LAK on r²SCAN geometries run on amorphous InGaZnO4 generated with a cooling rate of 270 K/ps, O atom (bonded to 2 In and 2 Ga; 3.92 Å from the defect) at an O vacancy (charge 0; the missing O was bonded to 1 In, 2 Ga and 1 Zn; nearest metals In at 1.2 Å, Ga at 1.7 Å, Ga at 2.3 Å, Zn at 2.6 Å and In at 3.6 Å) (remark: such values missed their lab check; a learned potential made the glass) finished: electric quadrupole coupling constant C_Q of the O-17 nucleus = -1.61 MHz
a collision-limit estimate on PBE0-D3(BJ) run on gas-phase reaction InMe(OH)2 → InMe(OH) + OH (remark: not checked against measurements) finished: log10 of the upper limit to the high-pressure-limit rate constant (s⁻¹) at 200 °C = -20.7, log10 of the upper limit to the high-pressure-limit rate constant (s⁻¹) at 300 °C = -14.0, log10 of the upper limit to the high-pressure-limit rate constant (s⁻¹) at 400 °C = -9.3
HSE06 ΔSCF run on HfSiO4 on (001)-oriented Si, O atom (bonded to 3 Hf at 2.05 to 2.22 Å; 7.6 Å into the amorphous HfSiO4 from the interface) in a stack (remark: atoms' shifts narrowly missed their lab check; one small model of the interface) finished: O 1s BE shift (reference: mean peak position inside the amorphous HfSiO4 film) = -0.52 eV
DFT-HSE06 run on monoclinic HfO2 (P21/c), C on O's site next to F on O's site, charge 0, spin 1/2, on the O site with 4 Hf at a mean 2.20 Å and the O site with 3 Hf at a mean 2.08 Å, about C1 symmetry, nucleus: Hf with 5 O at 2.02 to 2.27 Å, 1 C at 2.19 Å and 1 F at 2.34 Å, 2.19 Å from the atom with the most spin (remark: this charge is never the stable one; the isotropic part lacks core polarization) finished: smallest-magnitude principal value of the ¹⁷⁷Hf hyperfine tensor = 22.7 MHz, ¹⁷⁷Hf A-tensor eigenvalue of intermediate magnitude = 24.5 MHz, ¹⁷⁷Hf A-tensor eigenvalue of largest magnitude = 38.6 MHz
HSE06 on r²SCAN geometries run on amorphous Ga-Zn oxide (Ga:Zn = 2:1), O atom (neighbours Zn at 1.87 Å (which has 5 O), Zn at 1.89 Å (4 O), Zn at 1.93 Å (4 O); 2.31 Å from the defect) at interstitial H (charge 0; as H on metal; nearest metals Zn at 1.8 Å, Zn at 1.9 Å, Zn at 2.8 Å, Zn at 3.1 Å and Ga at 3.3 Å) (remark: a learned potential made the glass; this form is never the stable one in HSE06) finished: ¹⁷O a_iso = -56.0 MHz, ¹⁷O HFC tensor principal value of least magnitude = -19.0 MHz, principal ¹⁷O hyperfine coupling constant of intermediate magnitude = -21.0 MHz, ¹⁷O HFC tensor principal value of greatest magnitude = -127 MHz
DFT-r2SCAN run on HZO (No. 4), O-site H, an ordered alloy, on the 2a site with 2 Zr + 1 Hf + 1 O neighbours at a mean 2.21 Å (remark: this charge state isn't settled) finished: Q_Bader(H), q = -2 = -0.71 e, Q_Bader(H), q = -3 = -0.84 e
DFT-PBEsol run on ruthenium (No. 194), open [1-100] step on the (0001) surface, unreconstructed, one layer high, from the vicinal (1 1 -2 14) surface with terraces 9.4 Å wide, mean of two alternating steps (remark: the same calculation in r2SCAN+rVV10 missed its lab check) finished: energy to form one repeat length of step edge = 1218 meV, formation energy per unit length of step edge = 261.6 meV/Å
harmonic transition-state theory on RPBE//rev-vdW-DF2 run on reaction HI* → H* + I* on N-terminated ε-TaN(10-11) finished: log10 of the rate constant of the forward reaction in s⁻¹ at 200 °C = 10.1, log10 of the rate constant of the forward reaction in s⁻¹ at 300 °C = 10.6, log10 of the rate constant of the forward reaction in s⁻¹ at 400 °C = 10.9, 300 °C reverse rate constant per site at unit coverages, log10(k/s⁻¹) = -10.1, log10 of the reactive sticking coefficient at 300 °C = -0.4
RPBE//rev-vdW-DF2 run on AlBr2Cl adsorbed on the Al/Sc-terminated Al3Sc(111) surface (remark: the same calculation in rev-vdW-DF2 missed its lab check on binding energies) finished: Gibbs adsorption energy within the harmonic approximation at 200 °C and 10 Pa = 0.23 eV, Gibbs adsorption energy within the harmonic approximation at 300 °C and 10 Pa = 0.48 eV, Gibbs adsorption energy within the harmonic approximation at 400 °C and 10 Pa = 0.73 eV
HISS run on F interstitial in amorphous In-Ga-Zn-O (In:Ga:Zn = 3:1:2), at a site where it rests at charge -1 as a fluoride ion, with F bonded to In at 2.26 Å, In at 2.27 Å, In at 2.48 Å, Fermi level at the conduction band minimum, against ½F2 (remark: a learned potential made the glass; not checked against measurements; one site in one model; includes a lasting rearrangement of the glass) finished: formation energy in charge state -1 = -3.26 eV
PBE0-D3(BJ)//ωB97X-D3(BJ) run on ionizing electron–Ir(C2H4)(CO) collision in the gas phase that yields the Ir(CO) cation, a neutral C2H4 fragment and 2 free electrons (remark: not checked against measurements) finished: Eth (thermochemical, 0 K) = 10.32 eV
rev-vdW-DF2//r²SCAN+rVV10 run on amorphous Al2O3 with 7.2 OH per nm², MoCl5 adsorbed on a full inhibitor layer of methanesulfonic acid (bound by MeSO3H + OH* → CH3SO3* + H2O; 3.6 per nm²), 1.11 nm² cell (remark: not checked against measurements; one patch of a glass that a learned potential made; the slab has a lower form) finished: molecular ΔE_ads (negative for binding) = -0.86 eV
r²SCAN+rVV10 run on the 180° domain wall on (10-10) in R3c LiTaO3, the X wall, at +1% biaxial strain across the polar axis (remark: not checked against measurements; the cell's two walls differ) finished: γDW = 86.4 mJ/m², domain-wall motion barrier per unit wall area = 11.5 mJ/m², activationless field for motion of the whole domain wall at 0 K = 2.0 MV/cm
ωB97M-V//r²SCAN+rVV10 run on N2O + bare siloxane-terminated α-quartz SiO2(0001) system, coverage 0.70 per nm², intact (remark: not checked against measurements) finished: energy of adsorption, negative when adsorption is favorable = -0.23 eV
r²SCAN-D4/SMD//B3LYP-D4 with no outer waters run on aqueous conversion of [Ru(C6H5O7)(H2O)3] (octahedral, doublet, ligand bound by 1 alcohol O and 2 carboxyl O, protonated at carboxyl O) to [Ru(C6H5O7)(H2O)4] (octahedral, doublet, ligand bound by 1 alcohol O and 1 carboxyl O, protonated at carboxyl O), balanced by liquid water; ligand, in any protonation state: citrate (remark: not checked against measurements) finished: standard free energy change ΔG° at 25 °C = 31.9 kJ mol⁻¹
DFT-r2SCAN run on bcc Mo(110) with 8.0 N atoms per nm², deposited at random and annealed, mean of 2 samples, 112 Å² surface cell (remark: not checked against measurements) finished: share of surface-reflected electrons that conserve k∥ = 0.32, interband reflection probability of electrons = 0.40